Computed values

| Compound | Space group | System | Theory | Mean density of states in a window of roughly ±0.2 eV centred on E_F [states/eV per atom] |
|---|---|---|---|---|
| tetragonal BiAgSTe(100) surface | P4/nmm | film thickness 11.7 Å | LDA | 0.073 |